First-principles data

According to r²SCAN+D3(BJ), an ultrathin sheet of arsenic (As) (space group Cmce, No. 64) (thickness 1 layer) has a mean nearest-neighbor separation of 2.467 Å, a distance between the outermost atomic planes of 2.365 Å, an a of 3.622 Å and a unit-cell parameter b of 4.754 Å.
When Cs3Sb2Br9 (P-3m1) is measured, the band gap is 2.36 eV (trigonal). According to HSEsol, trigonal cesium antimony bromide has a calculated largest spacing between adjacent energy levels near the Fermi level of 2.544 eV and a calculated energy separation between the highest filled and lowest empty states of 2.544 eV.
At the r2SCAN meta-GGA level, the ordered Zr0.5Hf0.5O2 (010) surface (space group Pmmn, No. 59) (7.1-Å-thick slab) shows a surface energy σ of 1.23 J/m².
According to DFT (PBE), the scheelite-type strontium molybdate (001) surface (12.2-Å-thick slab) has an ionization energy of 7.18 eV.
According to PET-MAD-S 1.6 (machine-learned potential), the (110) surface of β-Ga2O3 (space group C2/m) (6.0 Å film) has a surface energy σ of 1.33 J/m².
According to DFT (PBE), the In2AlSb3 (11-20) surface (space group P3m1, No. 156) (4.5-Å-thick slab) has a calculated smallest direct gap of 1.449 eV.
According to DFT-LDA, TaWMo2 (space group Cmm2, No. 35) has an electronic density of states near the Fermi level (within about 0.2 eV) of 0.447 states/eV per atom and an average v_F of 6.945 10⁵ m/s.
According to DFT-LDA, the (11-20) surface of Ga2Al2P3As (space group R3m) (3.9 Å film) has an E_vac − E_CBM of 3.93 eV.
At the DFT (PBEsol) level, a neutral hydrogen interstitial (H_{i}) in ordered Mg0.25Cd0.75O (space group P-43m, No. 215) (32-atom host supercell, chemical potentials taken from the elemental phases) (remark: doubtful) shows a defect formation energy of -0.24 eV.
According to r2SCAN meta-GGA, ordered Hf0.25Zr0.75N (space group Cmmm, No. 65) has a calculated electronic band gap of 0.00 eV.
At the DFT (PBE) level, neutral antisite carbon on the silicon sublattice (C_{Si}) (site 2 of 4) in TiSiC2 (space group P3m1, No. 156) (supercell of 48 atoms) shows a calculated largest spacing between adjacent energy levels near the Fermi level of 0.267 eV and a calculated energy separation between the highest filled and lowest empty states of 0.267 eV.
According to DFT (PBE), silicon carbide (SiC) (space group Cm, No. 8) has a minimum atomic pair distance r_min of 1.534 Å.
According to DFT (PBE), a substitutional lead impurity at the rhodium site (Pb_{Rh}) in rhodium sesquisulfide (Rh2S3) (space group R-3c, No. 167) (1 in every 12 substituted) has an a of 6.083 Å, a length of lattice vector c of 16.13 Å, a doped-site bond distance d_avg, averaged over the 6 nearest neighbours of 2.701 Å and a change in average atomic volume of 4.316 %.
According to PBE+D3(BJ), In2GaSe3 (space group Cm) has an average interlayer spacing of 8.194 Å.
According to DFT (PBEsol), the ordered InP0.5Sb0.5 (11-20) surface (space group R3m, No. 160) (4.4-Å-thick slab) has a calculated electronic band gap of 1.45 eV.
At the rVV10 level, an ultrathin sheet of scandium(III) chloride (ScCl3) (space group R-3, No. 148) (N = 4 layers) shows an E_vac − E_CBM of 4.50 eV.